Computed values

Calculations on Rb2Hg2PdI8 in C2/m, #12 with DD-r2SCANH with spin-orbit coupling yield an offset of the lowest direct gap above the band gap computed with DD-r²SCANH of 0.24 eV.
Calculations on ZnBeTe2 in P-4m2, #115 with DD-r2SCANH with spin-orbit coupling yield an offset of the lowest direct gap above the band gap computed with DD-r²SCANH of 0.34 eV.